Within r2SCAN+rVV10 shifted to the HSE06 gap, C10H17N3O5S [P21] is found to have an onset of direct absorption at 1 per μm of 3.35 eV, a computed onset above band gap of 0.00 eV, an onset of direct absorption at 10 per μm of 3.36 eV, a direct absorption at 589 nm of 0.00 per μm and an efficiency of an ideal solar cell 0.5 μm thick by direct absorption of 2.0 %.
Within r2SCAN, Au7P10I [P-31m] is found to have a hole mass (in the ab plane) of 0.46 m_e and a hole mass (along c) of 7.7 m_e.
Within r2SCAN, K2Pd3Ag [R-3m] is found to have a mean Bader charge (K) of 0.72 e, a mean Bader charge (Pd) of -0.43 e and a mean Bader charge (Ag) of -0.14 e.
Within r2SCAN+rVV10, K2ScPaSe4 [P2/m] is found to have a volume of 27.4 Å³/atom.
Cs2PbCrCl6 [I4/m] was studied in HSE06, where its sizes of the largest moments within atomic spheres (Cr) equals 3.46 μB.
Within r2SCAN, La3YSe6 [Pnnm] is found to have a r2SCAN gap without the coupling of 0.79 eV.
Within r2SCAN, CuSc5Se8 [F-43m] is found to have a computed least direct gap of 1.12 eV.
Within r2SCAN+rVV10, Sr2PtAs3 [Fmmm] is found to have a permittivity at 633 nm (ε1) of 12 and a permittivity at 633 nm (ε2) of 12.
Within r2SCAN, Ca3ScAl8 [P3m1] is found to have an electrons per atom (filled shells, Sc 3d) of 1.8, a band centre from the Fermi level (filled shells, Sc 3d) of -1.35 eV, an electrons per atom (filled shells, Al 3p) of 2.5 and a band centre from the Fermi level (filled shells, Al 3p) of -2.98 eV.
In2GaVO6 [R3] was studied in r2SCAN+U, where its electrons per atom (filled shells, Ga 4p) equals 0.7, its band centre from the valence band top (filled shells, Ga 4p) equals -5.25 eV, its electrons per atom (filled shells, V 3d) equals 3.1, its band centre from the valence band top (filled shells, V 3d) equals -2.13 eV, its electrons per atom (filled shells, O 2p) equals 5.0 and its band centre from the valence band top (filled shells, O 2p) equals -3.88 eV.
Within r2SCAN, Sr2Fe2Ge2N [C2/m] is found to have a shear modulus of 38.9 GPa, a Young's modulus of 94.9 GPa, a Poisson ratio of 0.22, a density of 5.41 g/cm³, a hydrostatic bulk modulus of 52.7 GPa and a universal anisotropy index of 1.6.
EuNi4B [P6/mmm] was studied in r2SCAN, where its mean Bader basin volume (Eu) equals 16.6 Å³, its mean Bader basin volume (Ni) equals 12.7 Å³ and its mean Bader basin volume (B) equals 7.7 Å³.
Within r2SCAN, IrAg2Zn8 [Immm] is found to have an electrons per atom (filled shells, Ir 5d) of 8.6, a band centre from the Fermi level (filled shells, Ir 5d) of -2.83 eV, an electrons per atom (filled shells, Ag 4d) of 9.8, a band centre from the Fermi level (filled shells, Ag 4d) of -5.82 eV, an electrons per atom (filled shells, Zn 3d) of 10 and a band centre from the Fermi level (filled shells, Zn 3d) of -7.85 eV.
EuNi2Ga3 [Cmcm] was studied in r2SCAN, where its electrons per atom (filled shells, Ga 4s) equals 1.1, its band centre from the Fermi level (filled shells, Ga 4s) equals -6.99 eV, its electrons per atom (filled shells, Ga 4p) equals 2.2 and its band centre from the Fermi level (filled shells, Ga 4p) equals -3.41 eV.
CsCoRuF6 [P-1] was studied in r2SCAN+U, where its electrons per atom (filled shells, Cs 5p) equals 6.0, its band centre from the valence band top (filled shells, Cs 5p) equals -8.29 eV, its electrons per atom (filled shells, Co 3d) equals 7.1, its band centre from the valence band top (filled shells, Co 3d) equals -3.49 eV, its electrons per atom (filled shells, Ru 4d) equals 6.0 and its band centre from the valence band top (filled shells, Ru 4d) equals -2.50 eV.
Zr2Ti3Sn4 [P2_1/c] was studied in r2SCAN, where its volume equals 20.6 Å³/atom.
Within r2SCAN+U, CsBaPuBr6 [P-31c] is found to have a volume of 46.9 Å³/atom.
TlMnF6 [P-1] was studied in HSE06, where its computed least direct gap equals 3.25 eV and its computed band gap with spin-orbit coupling equals 3.26 eV.
Within r2SCAN, SrCu4Si [Cmmm] is found to have a bulk modulus of 96 GPa.
Within r2SCAN+rVV10, La3SnN2 [Pmmn] is found to have a mean Bader basin volume (La) of 23.0 Å³, a mean Bader basin volume (Sn) of 46.0 Å³ and a mean Bader basin volume (N) of 17.1 Å³.
Co-1212 (Sr2YCu2CoO7) was studied in r2SCAN+U, where its quadrupole coupling size (Co) equals 82.1 MHz and its highest NQR line (Co) equals 17.0 MHz.
Within r2SCAN+rVV10, EuIn2As2 [P6_3/mmc] is found to have a states at the Fermi level per eV per atom of its element (Eu 5d) of 0.018, a states at the Fermi level per eV per atom of its element (Eu 4f) of 0.028, a states at the Fermi level per eV per atom of its element (In 5s) of 0.010, a states at the Fermi level per eV per atom of its element (In 5p) of 0.003, a states at the Fermi level per eV per atom of its element (As 4s) of 0.003 and a states at the Fermi level per eV per atom of its element (As 4p) of 0.010.
Within r2SCAN, ScAlTeO6 [P-31c] is found to have an elastic constant (C11) of 361 GPa, an elastic constant (C12) of 138 GPa, an elastic constant (C13) of 109 GPa, an elastic constant (C33) of 242 GPa, an elastic constant (C44) of 106 GPa and an elastic constant (C15) of 16.5 GPa.
Within r2SCAN, SrMg3Au [P2_1/m] is found to have an interband ε2 (0.5 eV) of 108, an interband ε2 (0.75 eV) of 58, an interband ε2 (1 eV) of 36, an interband ε2 (1.25 eV) of 23, an interband ε2 (1.5 eV) of 18 and an interband ε2 (2 eV) of 12.
ruthenium tribromide [P6_3/mcm] was studied in r2SCAN+rVV10, where its plasma frequency equals 1.95 eV, its rms Fermi velocity equals 2.45 ×10⁵ m/s, its resistivity times mean free path equals 36.6 ×10⁻¹⁶ Ω m², its lowest plasma frequency equals 0.88 eV, its highest plasma frequency equals 3.14 eV and its resistivity times mean free path along best axis equals 16.3 ×10⁻¹⁶ Ω m².
Within r2SCAN, Zr2Cr3Ir [Cmcm] is found to have a nearest neighbours (Cr–Cr) of 2.44 Å, a nearest neighbours (Cr–Ir) of 2.63 Å and a nearest neighbours (Zr–Ir) of 2.92 Å.
La3Ag2In7 [R-3m] was studied in r2SCAN, where its colour CIELAB (L*) equals 82, its colour CIELAB (a*) equals 0.00, its colour CIELAB (b*) equals 1 and its colour CIELAB (C*) equals 1.
Within r2SCAN+U+rVV10 shifted to the HSE06 gap, Sn2VCl6 [P2_1/c] is found to have an onset of direct absorption at 1 per μm of 3.11 eV, a computed onset above band gap of 0.20 eV, an onset of direct absorption at 10 per μm of 4.56 eV, a direct absorption at 589 nm of 0.00 per μm and an efficiency of an ideal solar cell 0.5 μm thick by direct absorption of 3.6 %.
Within r2SCAN, Au3InGaSb [P2_1/m] is found to have a nearest neighbours (Au–Ga) of 2.62 Å, a nearest neighbours (Au–Sb) of 2.79 Å and a nearest neighbours (Au–In) of 2.81 Å.
Tl3GaBr6 [Cmc2_1] was studied in r2SCAN+rVV10, where its field gradient Vzz (Ga) equals 1.97 ×10²¹ V/m², its field gradient's asymmetry (Ga) equals 0.53, its quadrupole coupling size (Ga) equals 8.13 MHz and its highest NQR line (Ga) equals 4.25 MHz.
Within r2SCAN, orthorhombic Y3Ge5 is found to have an electrons per atom (filled shells, Y 4d) of 2.2, a band centre from the Fermi level (filled shells, Y 4d) of -2.61 eV, an electrons per atom (filled shells, Ge 4s) of 1.4, a band centre from the Fermi level (filled shells, Ge 4s) of -8.76 eV, an electrons per atom (filled shells, Ge 4p) of 2.8 and a band centre from the Fermi level (filled shells, Ge 4p) of -3.16 eV.
HoMgSn [I4/mmm] was studied in r2SCAN, where its states at the Fermi level per eV per atom of its element (Ho 5d) equals 0.58, its states at the Fermi level per eV per atom of its element (Sn 5s) equals 0.010 and its states at the Fermi level per eV per atom of its element (Sn 5p) equals 0.22.